Simulation summary

Crystal & Space group & System & Theory & Result \\
\hline
monoclinic Ga$_{2}$O$_{3}$ & - & -4.5% biaxial strain in the (001) plane & r2SCAN meta-GGA & E$_{strain}$ 43.20 meV per atom; ⟨σ$_{∥}$⟩ (tension positive) -13.02 GPa \\
rock-salt ScSe & Fm-3m & +1.5% biaxial strain in the (110) plane, other dimensions held & SevenNet-l3i5 (machine-learned potential) & E$_{strain}$ 5.344 meV per atom; ⟨σ$_{∥}$⟩ (tension positive) 2.683 GPa \\
AlInN2 & P-4m2 & +1% uniaxial strain along [100] & PET-OMat-S (machine-learned potential) & E$_{strain}$ 0.884 meV per atom; longitudinal stress in uniaxial tension (+) or compression (−) 2.153 GPa \\
Mg$_{2}$C$_{3}$ & C2/m & +3% biaxial strain in the (100) plane, other dimensions held & DFT-LDA & E$_{strain}$ 13.78 meV per atom; ⟨σ$_{∥}$⟩ (tension positive) 6.601 GPa \\
In4As3Sb & R3m & -1.5% biaxial strain in the (0001) plane & DFT-LDA & E$_{strain}$ 4.717 meV per atom; ⟨σ$_{∥}$⟩ (tension positive) -1.772 GPa \\
Ba$_{4}$PbO$_{5}$ & I4 & +2% biaxial strain in the (001) plane & SCAN+rVV10 & E$_{strain}$ 6.534 meV per atom; ⟨σ$_{∥}$⟩ (tension positive) 2.655 GPa \\
Zr$_{2}$CoSi$_{2}$ & C2/m & -3% uniaxial strain along [100] & PET-OMat-S (machine-learned potential) & E$_{strain}$ 10.07 meV per atom; longitudinal stress in uniaxial tension (+) or compression (−) -6.866 GPa \\
beta-Ag$_{2}$CdI$_{4}$ & I$\bar{4}$2m & +2.4% biaxial strain in the (100) plane, other dimensions held & OFR2 & E$_{strain}$ 3.274 meV per atom; ⟨σ$_{∥}$⟩ (tension positive) 0.706 GPa \\
Mg2CdZnSe4 & P-4m2 & -2% biaxial strain in the (110) plane & r2SCAN meta-GGA & E$_{strain}$ 3.592 meV per atom; ⟨σ$_{∥}$⟩ (tension positive) -1.133 GPa \\
SnB2TiS6 & R-3 & +0.5% biaxial strain in the (0001) plane & TM & E$_{strain}$ 0.345 meV per atom; ⟨σ$_{∥}$⟩ (tension positive) 0.566 GPa \\
GaAl$_{2}$BP$_{4}$ & P3m1 & +0.5% biaxial strain in the (0001) plane & GFN1-xTB (tight binding) & E$_{strain}$ 0.535 meV per atom; ⟨σ$_{∥}$⟩ (tension positive) 0.878 GPa \\
InAlSb$_{2}$ & P3m1 & -2.25% biaxial strain in the (0001) plane & N12 & E$_{strain}$ 11.11 meV per atom; ⟨σ$_{∥}$⟩ (tension positive) -2.562 GPa \\
chalcopyrite AgAlTe$_{2}$ & - & +1.6% biaxial strain in the (110) plane & r2SCAN+D3(BJ) & E$_{strain}$ 3.757 meV per atom; ⟨σ$_{∥}$⟩ (tension positive) 1.245 GPa \\
rock salt NbC & - & -1% biaxial strain in the (110) plane & MEAM (force field) & E$_{strain}$ 4.595 meV per atom; ⟨σ$_{∥}$⟩ (tension positive) -6.273 GPa \\
TaPt2 & Cmcm & -1.5% uniaxial strain along [100] & MACE-MPA-0 (machine-learned potential) & E$_{strain}$ 4.144 meV per atom; longitudinal stress in uniaxial tension (+) or compression (−) -5.492 GPa \\
Zn$_{6}$S$_{3}$Se$_{2}$Te & P3m1 & -0.75% biaxial strain in the (0001) plane & DFT (PBEsol) & E$_{strain}$ 1.031 meV per atom; ⟨σ$_{∥}$⟩ (tension positive) -1.027 GPa \\